Calculated properties

Q: What does rev-vdW-DF2 give for the intralayer Mo interstitial in freestanding monolayer 2H-MoS2 under 2% biaxial compressive strain (remark: the same atoms are lower as another defect; not checked against measurements)?
A: The formation energy for charge state q = 0, with μ_Mo from body-centered cubic Mo is 4.94 eV, the formation energy at q = 0 under molybdenum-rich conditions is 4.94 eV and the formation energy at q = 0 under sulfur-rich conditions is 7.58 eV.

Task: estimate the HSE06 result for F on Se's site in free-standing monolayer 2H-WSe2 (remark: not checked against measurements).
Answer: formation energy of the neutral defect relative to gas-phase F2 and solid Se -0.15 eV